DFT results

F (CN = 3) in HfO2 (t = 4.6 nm) on a SiO2 IL (t_IL = 1.6 nm, dipole = +0.4 V) / HSE06 trap levels in a multiphonon trap-assisted tunnelling and Tsu-Esaki device model / log10 of the gate leakage in A/cm²: -6.47